Computed values

- Sn3C2Ge (Cm): PET-OMat-S (machine-learned potential) volume 20.2 Å³ per atom